Calculated properties

orthorhombic Ag₂CrO₄, Vac_O⁰ center; r²SCAN+U; vacancy-induced change in total magnetic moment 0.00 μB
YGaSe2 (R-3m), neutral Se vacancy; r²SCAN+rVV10; vacancy-induced change in total magnetic moment 0.00 μB